First-principles data

We ran DFT (r2SCAN) on Bi replacing Ca (Bi$_\text{Ca}$) in alpha-CaF$_{2}$ (1/16 substitution) and found that its total spin moment per cell is 1 μ_B and its max. atomic spin moment m$_{s}$ is 0.326 μ_B.